Simulation summary

Task: estimate the AM05 result for CuGeLa$_{2}$ (Fm$\bar{3}$m).
Answer: N(E) within ~0.2 eV of E$_{F}$ 0.834 states/eV per atom and Fermi velocity averaged over the Fermi surface 2.963 10⁵ m/s